Relaxed structures from a DFT study of Ti(NMe2)4 adsorbed on bare rutile SnO2(110)

They can include metastable forms and reference structures, such as a clean host or a free molecule. Learned potentials proposed many of the starting structures, and made any amorphous part.

A slab (C8H24N4O96Sn48Ti), relaxed in r2SCAN+rVV10 with the first 72 atoms held:
181
Lattice="11.7086 0 0 4.0184 10.9974 0 0 0 37" pbc="T T F"
O 7.163 0.916 5
O 9.784 2.749 5
O 12.405 4.582 5
O 3.318 6.415 5
O 5.939 8.248 5
O 8.56 10.081 5
Sn 5.852 0 6.164
Sn 8.473 1.833 6.164
Sn 11.095 3.666 6.164
Sn 13.716 5.498 6.164
Sn 4.628 7.331 6.164
Sn 7.25 9.164 6.164
O 9.682 0.104 6.285
O 4.644 1.728 6.286
O 12.303 1.937 6.285
O 7.265 3.561 6.286
O 3.216 3.77 6.285
O 9.886 5.394 6.286
O 5.837 5.603 6.285
O 12.507 7.226 6.286
O 8.458 7.436 6.285
O 3.42 9.059 6.286
O 11.079 9.269 6.285
O 6.041 10.892 6.286
Sn 11.706 0 6.57
Sn 2.619 1.833 6.57
Sn 5.24 3.666 6.57
Sn 7.861 5.498 6.57
Sn 10.482 7.331 6.57
Sn 13.104 9.164 6.57
O 7.163 0.916 7.616
O 9.784 2.749 7.616
O 12.405 4.582 7.616
O 3.318 6.415 7.616
O 5.939 8.248 7.616
O 8.56 10.08 7.616
O 11.706 0 8.556
O 2.619 1.833 8.556
O 5.24 3.666 8.556
O 7.861 5.499 8.556
O 10.482 7.332 8.556
O 13.103 9.165 8.556
Sn 7.163 0.916 9.634
Sn 9.784 2.749 9.634
Sn 12.405 4.582 9.634
Sn 3.317 6.415 9.634
Sn 5.939 8.248 9.634
Sn 8.56 10.081 9.634
O 9.226 0.756 9.745
O 5.099 1.077 9.744
O 11.848 2.589 9.745
O 7.72 2.91 9.744
O 2.76 4.421 9.745
O 10.341 4.743 9.744
O 5.381 6.254 9.745
O 12.962 6.576 9.744
O 8.002 8.087 9.745
O 3.875 8.409 9.744
O 10.623 9.92 9.745
O 6.496 10.242 9.744
Sn 1.308 0.916 9.898
Sn 3.929 2.749 9.898
Sn 6.551 4.582 9.898
Sn 9.172 6.415 9.898
Sn 11.793 8.248 9.898
Sn 14.414 10.081 9.898
O 11.706 0 11.166
O 2.619 1.833 11.166
O 5.24 3.666 11.166
O 7.861 5.498 11.166
O 10.482 7.331 11.166
O 13.104 9.164 11.166
O 7.192 0.927 11.732
O 12.384 4.559 11.732
O 3.314 6.425 11.719
O 5.933 8.256 11.725
O 8.552 10.087 11.72
O 9.789 2.743 11.754
Sn 5.858 0.004 12.962
Sn 13.71 5.495 12.963
Sn 4.626 7.332 12.986
Sn 7.25 9.166 12.987
O 4.688 1.676 13.141
Sn 8.493 1.847 13.051
Sn 11.075 3.652 13.051
O 3.18 3.83 13.145
O 5.794 5.663 13.149
O 12.541 7.168 13.143
O 8.417 7.497 13.149
O 11.035 9.322 13.144
Sn -0.001 -0.001 13.245
O 9.652 0.153 13.196
Sn 2.628 1.838 13.226
O 12.269 1.981 13.195
O 7.305 3.513 13.178
Sn 5.242 3.668 13.241
O 9.918 5.34 13.178
Sn 7.858 5.504 13.248
Sn 10.479 7.33 13.242
O 3.459 9.009 13.175
Sn 13.096 9.159 13.226
O 6.075 10.837 13.175
O 7.146 0.897 14.321
O 12.428 4.593 14.321
O 3.311 6.426 14.335
O 5.934 8.255 14.339
O 8.555 10.09 14.335
O 9.798 2.73 14.447
O 2.671 1.83 15.25
O 5.227 3.685 15.272
O 7.821 5.56 15.278
O 10.467 7.352 15.274
O 13.085 9.119 15.251
O 4.037 10.964 15.323
Sn 7.144 0.918 16.287
Sn 12.414 4.599 16.288
Sn 3.316 6.429 16.316
Sn 5.949 8.234 16.314
Sn 8.551 10.088 16.316
Sn 9.802 2.73 16.538
O 7.734 2.845 16.529
O 10.405 4.712 16.544
O 9.156 0.75 16.586
Sn 1.352 0.96 16.615
O 5.125 1.026 16.636
O 11.878 2.649 16.562
O 2.729 4.487 16.629
O 5.336 6.313 16.649
O 13.002 6.533 16.63
O 10.579 9.975 16.633
Sn 14.355 10.051 16.616
Sn 3.952 2.776 16.712
Sn 6.559 4.576 16.694
Sn 9.176 6.407 16.697
O 7.963 8.153 16.654
Sn 11.761 8.234 16.712
O 3.922 8.389 16.679
O 6.498 10.195 16.672
O 11.58 0.155 17.925
O 2.613 1.85 17.869
O 5.267 3.662 17.91
O 7.909 5.432 17.895
O 10.476 7.31 17.913
O 13.105 9.149 17.873
N 9.949 2.564 18.837
H 8.029 1.672 18.892
H 11.625 3.85 18.989
H 8.02 3.439 19.075
H 10.056 4.687 19.077
C 8.553 2.521 19.333
C 10.6 3.785 19.365
H 5.787 10.144 19.387
H 3.055 0.324 19.643
Ti 11.07 0.898 19.62
H 14.32 8.275 19.781
H 4.196 9.04 20.01
H 12.321 9.503 20.061
C 6.15 10.914 20.067
N 1.154 0.975 20.219
H 2.564 2.519 20.197
N 14.242 10.297 20.261
H 8.516 2.398 20.414
C 14.879 9.008 20.374
H 10.656 3.757 20.457
H 8.35 0.209 20.555
C 12.857 10.239 20.669
C 1.745 2.15 20.825
H 12.716 2.943 20.95
H 6.377 10.447 21.038
H 3.185 8.672 21.422
H 12.783 9.95 21.73
N 10.621 1.491 21.779
H 2.143 1.909 21.823
H 9.393 3.205 21.933
H 4.278 10.943 22.231
C 9.681 2.321 22.495
C 11.268 0.61 22.726
H 8.765 1.749 22.716
H 10.519 0.009 23.263
H 11.8 1.199 23.485
H 10.093 2.637 23.461
